Q: What does rVV10+SOC give for the (110) facet of TiAuAl (space group I4mm) (6.2 Å thick film)?
A: The workfunction is 4.46 eV.

Q: What does DFT (r2SCAN) give for the (100) surface of Fe2TlS2 (space group I4/mmm) (3.6 Å film)?
A: The workfunction is 4.61 eV.

Q: What does hybrid DFT (HSE06) give for the (010) surface of RhBi2 (space group P21/c) (3.4 Å film)?
A: The workfunction is 4.38 eV.

Q: What does BEEF-vdW give for the (11-20) facet of Hf4C2AsS (space group P-6m2) (8.4 Å thick film)?
A: The workfunction is 3.91 eV.

Q: What does DFT-PBEsol give for the (10-10) surface of Zr6SnBi2 (space group P-62m) (20.0 Å film)?
A: The workfunction is 3.73 eV.

Q: What does DFT (r2SCAN) give for the (001) facet of Sc3PdGe3 (space group C2/m) (12.3 Å thick film)?
A: The workfunction is 3.63 eV.

Q: What does BEEF-vdW give for the (11-20) facet of CsCO3 (space group R-3c) (5.9 Å thick film)?
A: The workfunction is 5.89 eV.

Task: estimate the HSE12s result for a (10-10)-cut slab of MgRh2 (thickness ~13 Å, In replacing the outermost Mg atoms).
Answer: workfunction 4.49 eV